Computed values

According to r2SCAN+rVV10, one Au atom on free-standing single-layer 1H-MoS2 with a lone substitutional Nb on one Mo position (at the saddle point for penetration through the sheet) has a minimum Au–Nb distance of 2.83 angstrom and an energy cost of deforming the sheet of 7.03 eV.